## free-standing (111) slab of monoclinic (P21/c) Hf0.5Zr0.5O2 with 5 cation layers, layered Hf/Zr ordering, 3 adsorbed NH3 per face, 49 Å² surface cell
LDA on r2SCAN+rVV10 geometries results
remark: not checked against measurements; sensitive to the arrangement of H
magnitude of the vacuum-level step across the film: 0.00 eV

## amorphous In-Ga oxide (In:Ga = 1:2), O atom (bonded to 3 In and 1 Ga at 1.93 to 2.33 Å), defect-free, quenched sample 8
r2SCAN with semicore states results
remark: such values missed their lab check; a learned potential made the glass
C_Q (e²qQ/h) of ¹⁷O: 2.38 MHz

## amorphous In-Ga-Zn-O (In:Ga:Zn = 4:1:1), In atom (bonded to 4 O; 2.56 Å from the defect) at interstitial H (charge +1; as a hydroxyl; nearest metals Zn at 2.4 Å, Ga at 2.5 Å, In at 2.6 Å, In at 2.8 Å and In at 2.9 Å)
LAK on r2SCAN geometries results
remark: such values missed their lab check, which had only other elements; a learned potential made the glass
¹¹⁵In nuclear quadrupole coupling constant (C_Q): -264 MHz

## clean anatase TiO2(101), O atom (bonded to C, and to Ti of the surface) of intact adsorbed acetone, surface coverage 0.86 nm⁻²
r2SCAN ΔSCF on r2SCAN+rVV10 geometries results
O 1s binding energy (referenced to the vacuum level of the adsorbate-free surface, calibrated to one measured line): 538.27 eV
O 1s binding energy shift relative to the substrate peak: 2.68 eV
initial-state contribution to the O 1s core-level shift relative to the substrate peak: 1.02 eV
final-state relaxation term in BE(O 1s) − BE(substrate O 1s): 1.66 eV

## alpha-GaN, Mo substitutional on Ga, charge +1, spin 1, about C3v symmetry, nucleus: N with 1 Mo at 1.97 Å and 3 Ga at 1.98 to 1.99 Å, 1.97 Å from the atom with the most spin, mean of 3 alike
r2SCAN on HSE06 geometries results
¹⁴N NQCC: -0.46 MHz
integrated spin magnetization in the atom's Voronoi volume: 0.059 electrons

## monoclinic HfO2, defect pair of a C substitutional on O and a Zr substitutional on Hf, net charge -1, electron spin 1/2, host O site with 4 bonds to Hf averaging 2.20 Å, symmetry close to C1
PBEsol on HSE06 geometries results
remark: this charge is never the stable one
integrated spin density summed over all C sites: 0.64 electrons
integrated spin density summed over all Hf sites: 0.10 electrons
integrated spin density summed over all O sites: 0.23 electrons
integrated spin density summed over all Zr sites: 0.03 electrons

## cristobalite-like GeSe2 (#122), Cd substitutional on Ge
hybrid DFT (HSE06) results
remark: a further charge may be stable
max. stable charge state q: 0.00 e
lowest value of q among the stable charge states: -2 e

## YAG (Y3Al5O12), Cu substitutional on Al, lattice site of multiplicity 16 and Wyckoff letter a, bonded to 6 O, bond lengths averaging 1.92 Å
r2SCAN with HSE06 band edges results
remark: this method missed its lab check on levels
zero-phonon transition energy for electron capture by the q = 0 defect: 3.21 eV
reorganization energy for electron capture by the q = 0 defect: 1.01 eV
mean phonon energy ħω for electron capture at q = 0: 73 meV
Huang–Rhys factor (lower bound) for electron capture in the 0 charge state: 13.9
classical barrier for electron capture by multiphonon emission at a center of charge 0: 1.20 eV
luminescence band width at room temperature for capture of an electron by the defect with charge 0: 0.68 eV

## aqueous oxidation of the Ge-Ge bond of Ge(OGeH3)2(GeH3)-GeH3 (a cluster model of germanium under its native oxide) by H2O2, 3 extra explicit H2O, [etchant] = 1 M, multistep oxidation pathway
B3LYP-D4/C-PCM results
remark: this method missed its lab check; ωB97M-V's barriers for Ge and SiGe are far above those from measured etch rates
Gibbs free energy at 25 °C of the upper point relative to the lower point (points taken from the ωB97M-V barrier): 115.2 kJ mol⁻¹

## rhombohedral Sb2Te3 (#166), Rh substitutional on Sb
DD-RSH-CAM results
nearest-neighbor Rh-Te distance (charge state 0): 2.67 Å
off-centre displacement of the Rh atom at charge 0: 0.34 Å

## Mo (Im-3m), C-S pair (interstitial C and S on Mo's site), 108-site supercell
DFT (r2SCAN) results
remark: not checked against measurements; the interaction reaches far, so further shells and periodic images may matter
E_bind for the most energetically favourable geometry found (positive if bound): 0.941 eV

## surface reaction C5H4(C2H5)* + O* → cyclo[C(CH2CH2)CHCHCHCH]* + OH* on the (100) facet of Ir
r2SCAN+rVV10//rev-vdW-DF2 results
remark: not checked against measurements
ΔEr (each adsorbed species calculated separately): -0.65 eV

## Al2SbAs (P-4m2), interstitial F, an ordered alloy, in the growth that favours it most, with chemical potentials relative to the elements of -5.06 eV for F
r2SCAN+rVV10 with HSE06 band edges results
remark: a lower state may be missing; not checked against measurements
defect formation energy ΔHD,q (q = +1, EF = EV): 1.90 eV
defect formation energy ΔHD,q (q = -1, EF = EV): 2.33 eV
defect formation energy with EF halfway between the VBM and CBM: 1.67 eV

## bare alpha-quartz SiO2 (0001) with bridging-oxygen (siloxane) termination, reaction GaMe3 → GaMe2* + Me* (dissociative adsorption), cell area 1.44 nm²
RPBE//r2SCAN+rVV10 results
remark: r2SCAN+rVV10 missed its lab check on barriers; may be largely strain
barrier height ΔE‡ referenced to the adsorbed reactant state: 3.54 eV
TS energy relative to isolated reactants: 3.82 eV
overall Ea (max. rise from any state to a later state): 3.82 eV

## amorphous indium-gallium oxide (2:1 In:Ga), O atom (bonded to 2 In and 1 Ga at 1.87 to 2.20 Å), no defects, quench #5
LAK on r2SCAN geometries results
remark: such values missed their lab check; a learned potential made the glass
C_Q (e²qQ/h) of ¹⁷O: 3.81 MHz

## Janus WSSe homobilayer with atomic sequence S-W-Se-Se-W-S and stacking sequence AbA BcB from bottom to top, εxx = εyy = -4%, atomic planes listed from the bottom, A/B/C for anions and a/b/c for cations
r2SCAN+rVV10 results
remark: not checked against measurements
valence band maximum at the K point with respect to the top-surface vacuum level: -5.902 eV
layer-projected weight of the valence band maximum (VBM) on layer 1 from the bottom: 1 %
layer-projected weight of the valence band maximum (VBM) on layer 2 from the bottom: 99 %
EC − E_vac,top at 0.53 of the Γ→K path: -4.338 eV
fraction of the CBM probability density in layer 1 from the bottom: 54 %
fraction of the CBM probability density in layer 2 from the bottom: 46 %

## gas-phase ligand exchange Ru(CH3)Cp(CO)2 + Zn(C2H5)2 → Ru(C2H5)Cp(CO)2 + Zn(C2H5)(CH3)
ωB97X-D3(BJ) results
298 K reaction entropy at 1 bar: 2.2 J/(mol K)
vibrational zero-point term in ΔrH: -0.7 kJ mol⁻¹

## HfF4(100) plus one HfF4 unit, reaction HfI* + F* + HI(g) → HfI2* + HF(g) at the added Hf atom (originally bonded to 6 F), 1.52 nm² supercell
ωB97M-V//r2SCAN+rVV10 results
remark: not checked against measurements
ligand uptake energy (negative = exothermic): 0.39 eV

## Ba-doped antipolar orthorhombic Pbca Hf0.5Zr0.5O2 with 6.25% Ba on the cation sites and 3.12% charge-compensating O vacancies on the O sites, coherent with the (111) plane of the polar phase at +2% biaxial strain, in its own most stable orientation, one SQS supercell (Hf15Zr15Ba2O62)
HSE06 on r2SCAN+rVV10 geometries results
remark: not checked against measurements; the polar phase is strongly distorted
energy of the highest filled state with respect to the polar Pca2_1 film's, with the anions as the alignment reference: -0.21 eV
CBM relative to the polar Pca21 film's CBM, anion-aligned: -0.04 eV

## clean (111) surface of platinum, surface Pt atom (bonded to 9 Pt, and to C of the adsorbate; 0.2 Å above the adsorbate-free surface's top heavy atom; one of 2 alike) beside reacted GaMe3 (split into CH3Ga (on Pt) and 2 × CH3 (on Pt)), surface coverage 0.94 nm⁻²
r2SCAN+rVV10 results
remark: other products may be lower
lower end of the Pt–Pt bond-length range: 2.76 Å
Pt-Pt bond length (max): 2.93 Å
Pt(surface)-C(adsorbate) bond distance: 2.06 Å

## wurtzite AlN, Pt substitutional on Al, net magnetization 1 μB (q = +2), 2 μB (q = +1)
DFT (r2SCAN) results
remark: this method missed its lab check
(+2/+1) charge transition level above the VBM: 0.27 eV
(+2/+1) charge transition level below the CBM: 4.64 eV

## substitutional hydrogen on an oxygen site, H_O, in amorphous indium silicon zinc oxide (In:Si:Zn = 3:1:2), charge state +1, H bonded to two In atoms (1.89 and 1.92 Å), closest O 2.62 Å away from H
DFT (r2SCAN) results
remark: a learned potential made the glass; this method's wavenumbers just missed their lab check
harmonic ν_max of H: 1402 cm^-1
net Bader charge of H: -0.44 e

## monoclinic P21/c Hf0.5Zr0.5O2 with 6.25% cation-site Na doping and 4.69% of O sites vacant for charge compensation, relaxed lattice parameters and positions (zero stress), one Hf15Zr15Na2O61 SQS, no configurational averaging
DFT (r2SCAN) results
remark: not checked against measurements
pseudocubic lattice parameter, shortest axis: 5.145 Å
intermediate pseudocubic lattice constant: 5.198 Å
longest pseudocubic lattice constant: 5.325 Å

## amorphous In-Ga-Zn oxide (In:Ga:Zn = 1:1:2), Zn atom (bonded to 4 O; 2.92 Å from the defect) at interstitial H (charge +1; as a hydroxyl; nearest metals In at 2.7 Å, In at 2.8 Å, Zn at 2.9 Å, Zn at 2.9 Å and Ga at 3.1 Å)
DFT (r2SCAN) results
remark: not checked against measurements; a learned potential made the glass; without the cell's charged background, about 0.2 eV higher per unit of positive charge; with the core hole its sign may differ
initial-state ΔBE(Zn 1s) vs. the Zn mean in the defect-free film: 0.07 eV
Zn 1s BE shift (initial state only, same atom, defective minus pristine): 0.08 eV

## the reaction SiH2Cl2* → SiH2Cl* + Cl* on Si-terminated CoSi2(111) precovered with 5.4 Co per nm², 1.12 nm² cell
harmonic transition-state theory on optB88-vdW//rev-vdW-DF2 results
remark: the same calculation in rev-vdW-DF2 missed its lab check on clean surfaces' barriers; the barrier may be far too high, as the path may not begin at the reactant's lowest pose; the program warned about an electronic state
log10 of the reverse rate constant in s⁻¹ at 300 °C, per site at unit coverages: -4.5
base-10 logarithm of the reactive sticking coefficient at 300 °C: -0.1

## diamond-cubic Ge, defect pair of substitutional S and a vacancy, net magnetization 1 μB (q = -1), 0 μB (q = -2)
hybrid DFT (HSE06) results
remark: less sure for a partly filled level; depends on the cell's size; such barriers missed their lab check, and real ones can be far lower
Marcus activation energy for electron capture by the defect in charge state -1: 0.35 eV
Marcus barrier for hole capture in charge state -2: 0.69 eV

## hydroxylated bixbyite In2O3(111), with 3.4 bridging OH per nm², reaction O-ZnMe* + H2O → O-Zn(OH)* + CH4 (co-reactant's ligand exchange; following O-H* + ZnMe2 → O-ZnMe* + CH4; the grafted Zn is bonded to one O and one OH of the surface), 1.78 nm² cell
transition-state theory on r2SCAN+rVV10 results
remark: this method missed its lab check on barriers
decadic logarithm of the rate per available site in 1/s, from the gas phase over the barrier, at 1 Torr and 300 °C: 0.0
decadic logarithm of the rate per available site in 1/s, from the gas phase over the barrier, at 1 Torr and 400 °C: 0.3
log10(k/s⁻¹) from the adsorbed state at 100 °C: -3.8
log10(k/s⁻¹) from the adsorbed state at 200 °C: -0.3
log10(k/s⁻¹) from the adsorbed state at 300 °C: 1.9
log10(k/s⁻¹) from the adsorbed state at 400 °C: 3.5

## Si dangling bond with mixed back-bonding (two O, one Si) near SiO2-covered Si(111), 1.4 Å into the amorphous SiO2 from interface 1, total charge 0, reaction: Si-H + HF → Si-F + H2
HISS results
remark: one path at one site in one model; an end point may not be fully relaxed; not checked against measurements
initial-state energy EIS referenced to the isolated neutral passivated dangling bond and HF(g): 0.02 eV
transition state (TS) energy with the non-interacting neutral passivated defect and HF gas molecule as the reference: 1.19 eV
reaction energy from isolated reactants to isolated products: -1.36 eV

## wurtzite GaN with In on 16.7% of the cation sites, (0001) film at +3% biaxial strain, one quasi-random Ga40In8N48 cell, lowest unconstrained path found for polarization reversal in 48 formula units
HSE06 on r2SCAN+rVV10 geometries results
remark: not checked against measurements
switching barrier Eb: 95.1 meV per formula unit

## amorphous hydrogenated silicon carbide (a-SiC:H) containing 42 at.% hydrogen (Si40C44H60 model), reaction Si-H + CH3OH → Si-OCH3 + H2 of one molecule with one Si-H bond, at one 1.5 Å bond picked for a low transition state and for a low product, with the attacked Si bonded to 1 H and 3 C, and the leaving H to 1 Si
PBE0-D3(BJ) on r2SCAN+rVV10 geometries results
remark: the same calculation in r2SCAN+rVV10 missed its lab check on reaction energies; the glass is a bond-switching model
overall reaction energy from the separated molecule and glass to the reacted glass and gaseous by-product (negative if exothermic): -0.91 eV

## aqueous cleavage of the Si-O bond of SiF-O at a corner of the cube Si8O12, whose other corners bear H (a cluster model of SiO2) by acid hydrolysis with H3O⁺, 1 M etchant, 3 more waters treated explicitly, associative channel
ωB97M-V/SMD//B3LYP-D4 results
remark: this method missed its lab check; probably too high, as the hydronium must stay beside the bond
maximum Gibbs energy rise from the reactants or any minimum to a later transition state at 25 °C: 107.1 kJ mol⁻¹
log10 of the pseudo-first-order Eyring rate constant per bond in s⁻¹ at 25 °C and 1 mol/L etchant: -6.0
base-10 logarithm of the second-order rate constant per bond in L/(mol·s) from the Eyring equation at 25 °C and infinite dilution: -6.0

## C vacancy near the interface of a SiO2 layer on 4H-SiC(1-100), 4H-SiC region, 2.0 Å from interface no. 1, 4 Si in the site's first coordination shell
TASK results
remark: one site in one model; the defect moves or rebonds away from this site; includes a wider rearrangement of the stack; the same calculation in HSE06 missed its lab check
thermodynamic transition level ε(+2/+1) relative to the 4H-SiC valence band maximum: 1.28 eV